Calculated properties

HSE gives an O vacancy near the interface of HfO2 on SiO2 on Si(001) (4.6 Å into amorphous HfO2 from interface 3 (the second SiO2/HfO2 interface), site bonded to 3 Hf) (remark: one site in one model) a spin-only total magnetic moment of the supercell, charge state 0 of 0.00 Bohr magnetons and a shortest Hf-Hf distance across the vacancy in charge state 0 of 3.52 Å.
HSE gives an O vacancy near the interface of Hf0.5Zr0.5O2 on SiO2 on Si(001) (0.6 Å into the amorphous SiO2 from interface 2, the first interface of SiO2 with Hf0.5Zr0.5O2, at a site bonded to 2 Si) (remark: one site in one model) a spin-only total magnetic moment of the supercell, charge state +2 of 0.00 Bohr magnetons and a shortest Si-Si distance across the vacancy in charge state +2 of 4.22 Å.
HSE gives a Si dangling bond (backed by three Si, a model of the Pb1 centre) with Al in place of the Si near the interface of Si4O5N2 on (001) silicon (d_int = 1.1 Å (in Si, from interface #2)) (remark: one site in one model) a spin-only total magnetic moment of the supercell, charge state +1 of 1 Bohr magnetons, a distance from the Al atom to its nearest bonded neighbor, O, in the +1 charge state of 2.010 Å, an IAO charge on the aluminum atom (q = +1) of 0.24 e and a largest Hirshfeld atomic magnetic moment, on Al, in charge state +1 of 0.50 Bohr magnetons.
HSE gives a single oxygen vacancy near the interface between (100)-oriented orthorhombic HfO2 and the amorphous SiO2 beneath it (z = 5.9 Å into a-SiO2 (z = 0 at interface 2), bonding neighbors: 2 Si) (remark: one site in one model) a spin-only total magnetic moment of the supercell, charge state +1 of 1 Bohr magnetons, a shortest Si-Si distance across the vacancy in charge state +1 of 2.94 Å and a largest Hirshfeld atomic magnetic moment, on Si, in charge state +1 of 0.33 Bohr magnetons.
HSE predicts that the N_O defect near the interface of SiO2 with the polar faces of GaN (N-face (000-1) GaN/a-SiO2 interface 2, site 2.6 Å into the SiO2, bonded to 2 Si) (remark: one site in one model) has a spin-only total magnetic moment of the supercell, charge state 0 of 1 Bohr magnetons, a distance from the N atom to its nearest bonded neighbor, Si, in the 0 charge state of 1.720 Å, an IAO charge on the nitrogen atom (q = 0) of -0.75 e and a largest Hirshfeld atomic magnetic moment, on N, in charge state 0 of 0.75 Bohr magnetons.
HSE predicts that Ag interstitial near the amorphous Al2O3/amorphous InGa3Zn2O8 interface (interface 2, 1.5 Å into a-InGa3Zn2O8, charge +3: bonded to 4 O, charge +1: bonded to 3 O + 1 Zn) (remark: one site in one model) has a spin-only total magnetic moment of the supercell, charge state +1 of 0.00 Bohr magnetons, a distance from the Ag atom to its nearest bonded neighbor, O, in the +1 charge state of 2.328 Å and an IAO charge on the silver atom (q = +1) of 0.80 e.
HSE06-D3(BJ) on r2SCAN+rVV10 geometries predicts that one Br atom on free-standing graphene with a V6 pore formed by removing one hexagonal ring (landing-site geometry) has a net spin moment of 1 Bohr magnetons, a m_opp,max within the PAW sphere of 0.56 Bohr magnetons and a largest on-site moment in the PAW sphere, magnitude of 0.56 Bohr magnetons.
HSE predicts that oxygen-vacancy–sulfur complex near the interface of an amorphous ZrO2 film on amorphous Al2O3 (z = 0.1 Å into amorphous Al2O3, with z = 0 at interface 1) (remark: one site in one model) has a spin-only total magnetic moment of the supercell, charge state +2 of 0.00 Bohr magnetons, a distance from the S atom to its nearest bonded neighbor, O, in the +2 charge state of 1.695 Å and an IAO charge on the sulfur atom (q = +2) of 0.21 e.
HSE gives interstitial oxygen near the 4H-SiC(11-20)/SiO2 interface (on the a-SiO2 side, 1.0 Å from interface 2, bonds to Si: 2 at charge +2, 2 at charge -2) (remark: one site in one model; its rebonding leaves an atom further out short of a bond) a spin-only total magnetic moment of the supercell, charge state -1 of 1 Bohr magnetons, a distance from the O atom to its nearest bonded neighbor, Si, in the -1 charge state of 1.615 Å, an IAO charge on the oxygen atom (q = -1) of -0.92 e and a largest Hirshfeld atomic magnetic moment, on C, in charge state -1 of 0.57 Bohr magnetons.
HSE predicts that a complex of one nitrogen vacancy and 2 fluorine atoms near the interface of Si2N2O on Si(001) (d_int = 0.2 Å (in Si, from interface #1)) (remark: one site in one model) has a spin-only total magnetic moment of the supercell, charge state -1 of 0.00 Bohr magnetons.
r2SCAN+rVV10 gives a single silicon atom on an unsupported h-BN monolayer missing one boron atom (at the saddle point for passage through the sheet) a net spin moment of 1 Bohr magnetons.
HSE gives a Si vacancy near the interface of Al2O3 on 4H-SiC(0001) (3.3 Å into the 4H-SiC from interface 1, the Si face, (0001), of 4H-SiC against Al2O3, at a site bonded to 4 C) (remark: one site in one model) a spin-only total magnetic moment of the supercell, charge state -2 of 2 Bohr magnetons, a shortest C-C distance across the vacancy in charge state -2 of 3.28 Å and a largest Hirshfeld atomic magnetic moment, on C, in charge state -2 of 0.49 Bohr magnetons.